Simulation summary

* K₂CrO₃(SO₄) (space group P2₁/c, #14): r²SCAN electron mass (along b) 10 m_e, electron mass (at 4° from c) 47 m_e